1. bare Ru(0001) surface, band of the symmetric Ru-F stretch of F bonded to three Ru (2 modes per cell) at the reacting site before the step WF4* → WF3* + F* (earlier: WF6 dissociates at its bond to F, then the fragment gives F to the face), 1.0 nm² cell: r²SCAN+rVV10 (remark: not checked against measurements) absolute IR intensity A per cell (E-field perpendicular to the surface) 10 km/mol
2. Br/Al(110) at a coverage of 1.1 atoms/nm², recoil ejection of AlBr from the surface, kick along the outward normal to the group AlBr as a whole, which has 7 Al-Al bonds to the surface and whose Al lies 2.32 Å below the highest atom, 0.90 nm² cell at 0 K, one trajectory after a recoil of 2.765 eV: r²SCAN molecular dynamics ΔE_pot at 23.44 fs 0.32 eV, ΔE_pot at 50.71 fs 0.94 eV, ΔE_pot at 81.88 fs 1.54 eV, ΔE_pot at 120.84 fs 1.97 eV, ΔE_pot at 171.48 fs 2.29 eV
3. the reaction N2H4* → 2 NH2* on Rh(111) precovered with 2.5 Me-amd per nm², 1.57 nm² cell, Me-amd: N,N'-dimethylacetamidinate: RPBE//rev-vdW-DF2 (remark: any barrier to entering the layer is left out) apparent activation energy relative to the gas-phase reactant 0.66 eV
4. HfSiO4 in I41/amd, Fe on Hf's site, charge 0, spin 3, about C1 symmetry, nucleus: Hf with 8 O at 2.07 to 2.29 Å, 3.83 Å from the atom with the most spin: r²SCAN on HSE06 geometries (remark: hardly checked against measurements for such a metal; the ground state is unsure; the isotropic part lacks core polarization) A_iso(¹⁷⁷Hf) -2.70 MHz, ¹⁷⁷Hf anisotropic hyperfine parameter b (A∥ = a + 2b) -0.14 MHz
5. aqueous-phase hydrolysis of the Ge-Si linkage by water in the Ge(OH)F2-SiH3 cluster representing SiGe, 3 further explicit waters, in pure water, associative path: PBE0-D3(BJ)/SMD//B3LYP-D4 (remark: this method missed its lab check) relative Gibbs energy of the pre-reactive complex (25 °C, separated reactants as zero) 15.3 kJ/mol, ΔG at 25 °C from the separated reactants to the first transition state (Ge–O bond formation with hydrogen transfer) 48.6 kJ/mol, ΔGIM relative to the sum of the isolated reactants (adduct intermediate, T = 25 °C) 21.1 kJ/mol, G_rel of transition state 2 (H transfer and Ge–Si bond rupture, 25 °C, zero at the isolated reactants) 185.8 kJ/mol, ΔGPC relative to isolated reactants (T = 25 °C) 16.2 kJ/mol
6. a-In-Ga-O (cation ratio In:Ga = 1:1), O atom (bonded to 2 In and 1 Ga; to 3 In and 1 Ga without the defect; 2.77 Å from the defect) at interstitial H (charge -1; as a hydroxyl; nearest metals Ga at 2.3 Å, Ga at 2.6 Å, In at 2.6 Å, In at 2.9 Å and Ga at 3.1 Å): LAK on r²SCAN geometries (remark: such values missed their lab check; a learned potential made the glass; metals trap two of the electrons, and in HSE06 such forms are almost never as stable as charge +1; includes a lasting rearrangement of the glass) C_Q (e²qQ/h) of ¹⁷O 3.68 MHz
7. OH⁻-induced splitting of In(OH)2(H2O)-PH2 (InP model cluster) at its In–P bond under aqueous conditions, 2 further explicit waters, etchant at 1 mol/L, hydrolysis: DLPNO-CCSD(T)/CBS//B3LYP-D4 plus ωB97M-V/SMD solvation (remark: this method missed its lab check; the change with temperature is unreliable; the metal has fewer neighbors than in many solids, so may react far more easily than its film; the metal may hold too few waters; ωB97M-V's barriers on metals are below measured ones) log10 k (Eyring, per bond, k in s⁻¹, 80 °C, 1 M etchant) -3.1
8. W_Ga + H near the interface of amorphous SiO2 on amorphous InGaZnO4, 0.3 Å into the amorphous InGaZnO4 from interface 1: r2SCAN (remark: one site in one model; the passivant doesn't stay bonded at the defect; an unsure charge correction; its depth differs with its charge; not checked against measurements) E_bind of H (isolated-atom reference, positive = stable against loss of the atom), EF at the amorphous InGaZnO4 VBM 4.64 eV, hydrogen binding energy (positive when bound, relative to the free atom) for a midgap Fermi level in amorphous InGaZnO4 3.89 eV
9. HfB2 in P6/mmm, aluminum diffusing by the vacancy mechanism, on Hf's site, paired with a vacancy of Hf: HSE06 on r²SCAN geometries (remark: not checked against measurements; an upper bound; a lower path may be missing; a hybrid on so coarse a k-mesh is unreliable in a metal; activation energies built on it missed their lab check) Em in the (001) plane 5.58 eV
10. amorphous In-Ga-Zn-O (In:Ga:Zn = 1:2:1), O atom (neighbours Ga at 1.84 Å (which has 4 O), Ga at 1.85 Å (4 O), Ga at 2.03 Å (5 O); 2.85 Å from the defect) at interstitial H (charge -1; as H on metal; nearest metals Ga at 1.5 Å, Ga at 2.6 Å, Ga at 2.8 Å, Ga at 3.4 Å and Zn at 3.4 Å): r2SCAN (remark: not checked against measurements; a learned potential made the glass; usually not the lowest form at this charge; includes a lasting rearrangement of the glass; without the cell's charged background, about 0.2 eV higher per unit of positive charge; with the core hole its sign may differ) initial-state O 1s core-level shift (CLS) from the mean O binding energy in the defect-free film 0.50 eV, O 1s binding energy shift without final-state effects, relative to the same atom in the absence of the defect 0.55 eV
11. amorphous In-Ga-Zn-O (In:Ga:Zn = 4:1:1), O atom (bonded to 4 In at 2.23 to 2.31 Å), defect-free, quenched sample 7: r²SCAN with semicore states (remark: such values missed their lab check; a learned potential made the glass) C_Q (e²qQ/h) of ¹⁷O -1.97 MHz
12. perovskite CaTiO3/CaHfO3 (111) superlattice, 1 and 1 cation planes in turn, stress-free, space group P21/c, pseudocubic axes a ≤ b ≤ c, single domain at 0 K and fixed strain: LDA (remark: the same calculation in r2SCAN+rVV10 missed its lab check; r2SCAN+rVV10 overestimates undoped CaTiO3's permittivity) average static permittivity ⟨εs⟩ 43.5, zero-frequency relative permittivity along the layer normal 44.0, static dielectric constant along a 48.5, static relative permittivity along the b axis 41.0, εc(0) 41.0